DFT results

| Formula | Space group | Method | Result |
|---|---|---|---|
| MgMn2Te4 | Fd-3m | r²SCAN+rVV10 | magnetic moment per atom 1.14 Bohr magnetons per atom |
| Ba6SeS3Br2 | C2/m, No. 12 | r²SCAN+rVV10 | width of the hyperbolic frequency range 0.00 eV; average interband contribution to Im(ε) in the 800–2500 nm range 0.54 |
| Cr3Ni12Zn | P4/mmm | r²SCAN | volume magnetization μ_0M 0.33 T; spin polarization at the Fermi level 87 % |
| FrCdCl3 | Pm-3m | r²SCAN+rVV10 | electric field gradient V_zz at Fr 0.00 ×10²¹ V/m²; electric field gradient V_zz at Cd 0.00 ×10²¹ V/m²; electric field gradient V_zz at Cl 12.9 ×10²¹ V/m²; η of the EFG at Cl 0.00; unsigned quadrupole coupling constant (QCC) of Cl 25.4 MHz; highest nuclear quadrupole resonance frequency of chlorine 12.7 MHz |
| NaV3Cl8 | R-3m, No. 166 | r²SCAN+U+rVV10 | number of electrons in occupied 3d states per V atom 3.5; occupied V 3d band centre relative to E_F -1.67 eV; number of electrons in occupied 3p states per Cl atom 5.5; occupied Cl 3p band centre relative to E_F -3.80 eV |
| Ca3LaSi8 | P-4m2, No. 115 | r²SCAN | shear modulus 45.2 GPa; Young's modulus E 112 GPa; ν 0.24; density 3.20 g/cm³; inverse volume compressibility 68.1 GPa; elastic anisotropy (universal index) 0.35 |
| Tl2Cr2GeTe6 | C2/m, No. 12 | r²SCAN+rVV10 | electric field gradient V_zz at Tl -6.97 ×10²¹ V/m²; η of the EFG at Tl 0.10; electric field gradient V_zz at Cr 0.97 ×10²¹ V/m²; η of the EFG at Cr 0.53; unsigned quadrupole coupling constant (QCC) of Cr 3.50 MHz; highest nuclear quadrupole resonance frequency of chromium 1.83 MHz |
| Sr2BrCl3 | Amm2, No. 38 | r²SCAN+rVV10 | average volume per atom 34.3 Å^3/atom |
| Rb6Mn3Br14 | P3, No. 143 | r²SCAN+U+rVV10 | average volume per atom 36.1 Å^3/atom |
| BaLa2VN4 | Cmcm, No. 63 | r²SCAN | avg. Bader charge (Ba) 1.35 e; avg. Bader charge (La) 1.76 e; avg. Bader charge (V) 1.75 e; avg. Bader charge (N) -1.66 e |
| RbMgPO4 | Pna21 | r²SCAN | electric field gradient V_zz at Rb 4.06 ×10²¹ V/m²; η of the EFG at Rb 0.45; unsigned quadrupole coupling constant (QCC) of Rb 13.1 MHz; highest nuclear quadrupole resonance frequency of rubidium 6.76 MHz; electric field gradient V_zz at Mg 0.37 ×10²¹ V/m²; η of the EFG at Mg 0.51 |
| Sr2YSbO6 | P21/c | r²SCAN | conduction-band effective mass 0.46 m_e |